Calculated properties

MnZnCl2 (C2/m) was studied in DFT (PBEsol), where its transverse elastic wave velocity in the polycrystal equals 1.358 km s⁻¹ and its Debye temperature from elastic constants equals 155.3 K. Within DFT (PBEsol), rhombohedral Rb₂Na₂HgP₂ (R3̄m, rhombohedral) (remark: doubtful: two programs disagree under PBEsol) is found to have a transverse elastic wave velocity in the polycrystal of 1.188 km s⁻¹ and a Debye temperature from elastic constants of 125.0 K. monoclinic Ti₃Nb₂AlRu₆ (C2/m, monoclinic) was studied in PET-OMat-S (machine-learned potential), where its transverse elastic wave velocity in the polycrystal equals 3.329 km s⁻¹ and its Debye temperature from elastic constants equals 448.9 K. Within EAM (force field), PdPtNi8 (P4/m) is found to have a transverse elastic wave velocity in the polycrystal of 2.508 km s⁻¹ and a Debye temperature from elastic constants of 370.9 K. Within r2SCAN meta-GGA, monoclinic Ac₄N₂Se₃ (C2/m, monoclinic) is found to have a transverse elastic wave velocity in the polycrystal of 1.651 km s⁻¹ and a Debye temperature from elastic constants of 176.6 K. Within DFT (PBEsol), trigonal Mn₂Al₂Ge (P3̄m1, trigonal) is found to have a transverse elastic wave velocity in the polycrystal of 3.481 km s⁻¹ and a Debye temperature from elastic constants of 474.7 K. Within PET-MAD-S 1.6 (machine-learned potential), monoclinic Ba₂Pt₂ZnCd (C2/m, monoclinic) is found to have a transverse elastic wave velocity in the polycrystal of 1.444 km s⁻¹ and a Debye temperature from elastic constants of 160.6 K. Within DFT (PBEsol), rhombohedral KRb₂TlCl₆ (R3̄, rhombohedral) is found to have a transverse elastic wave velocity in the polycrystal of 1.101 km s⁻¹ and a Debye temperature from elastic constants of 116.2 K. Within DFT (PBEsol), ZrAgPdAu (Pmmm) is found to have a transverse elastic wave velocity in the polycrystal of 1.423 km s⁻¹ and a Debye temperature from elastic constants of 185.4 K. Within DFT (PBEsol), triclinic Ag₂NbAsO₆ (P1̄, triclinic) is found to have a transverse elastic wave velocity in the polycrystal of 1.940 km s⁻¹ and a Debye temperature from elastic constants of 267.4 K. orthorhombic HfZr₂Co₃Zn₃In₃ (Imm2, orthorhombic) was studied in PET-OMat-S (machine-learned potential), where its transverse elastic wave velocity in the polycrystal equals 2.082 km s⁻¹ and its Debye temperature from elastic constants equals 274.0 K. Within HSE06 hybrid DFT, hexagonal Ti₃Ir₂CoAl₃ (P6̄2m, hexagonal) is found to have a transverse elastic wave velocity in the polycrystal of 3.336 km s⁻¹ and a Debye temperature from elastic constants of 453.4 K. Within DFT (PBEsol), ReRh2 (Immm) is found to have a transverse elastic wave velocity in the polycrystal of 3.498 km s⁻¹ and a Debye temperature from elastic constants of 483.2 K. tetragonal Rb₂Cd₂F₄BrCl (I4mm, tetragonal) was studied in DFT (PBEsol), where its transverse elastic wave velocity in the polycrystal equals 1.479 km s⁻¹ and its Debye temperature from elastic constants equals 173.7 K. triclinic NaBaAgSnTe₃S (P1, triclinic) was studied in DFT (PBEsol), where its transverse elastic wave velocity in the polycrystal equals 1.451 km s⁻¹ and its Debye temperature from elastic constants equals 153.3 K. Within r2SCAN meta-GGA, monoclinic ScSbSe₃ (P2₁/m, monoclinic) is found to have a transverse elastic wave velocity in the polycrystal of 1.737 km s⁻¹ and a Debye temperature from elastic constants of 188.2 K. cubic NbV₃Fe₄Sb₄ (P4̄3m, cubic) was studied in DFT (PBEsol), where its transverse elastic wave velocity in the polycrystal equals 2.824 km s⁻¹ and its Debye temperature from elastic constants equals 374.5 K. tetragonal Ti₂Nb₄Ni₅Ru (I4mm, tetragonal) was studied in DFT (PBEsol), where its transverse elastic wave velocity in the polycrystal equals 2.610 km s⁻¹ and its Debye temperature from elastic constants equals 365.3 K. Within r2SCAN meta-GGA, orthorhombic tungsten mononitride (Pnma, orthorhombic) is found to have a transverse elastic wave velocity in the polycrystal of 3.672 km s⁻¹ and a Debye temperature from elastic constants of 559.4 K. tetragonal La₅YAu₄Zn₂ (I4mm, tetragonal) was studied in MACE-MPA-0 (machine-learned potential), where its transverse elastic wave velocity in the polycrystal equals 1.485 km s⁻¹ and its Debye temperature from elastic constants equals 167.0 K. orthorhombic NbNiIrPt (Pmmm, orthorhombic) was studied in HSE06 hybrid DFT, where its transverse elastic wave velocity in the polycrystal equals 2.976 km s⁻¹ and its Debye temperature from elastic constants equals 409.0 K. Within PET-OMat-S (machine-learned potential), monoclinic Na₂LiI₃Br₆ (C2/m, monoclinic) is found to have a transverse elastic wave velocity in the polycrystal of 0.926 km s⁻¹ and a Debye temperature from elastic constants of 93.40 K. orthorhombic Ta₃W₆NbMo₂ (Immm, orthorhombic) was studied in PET-OMat-S (machine-learned potential), where its transverse elastic wave velocity in the polycrystal equals 2.434 km s⁻¹ and its Debye temperature from elastic constants equals 318.1 K. Within Stillinger-Weber (force field), monoclinic ZnCd₃STe₃ (Cm, monoclinic) is found to have a transverse elastic wave velocity in the polycrystal of 2.040 km s⁻¹ and a Debye temperature from elastic constants of 218.3 K.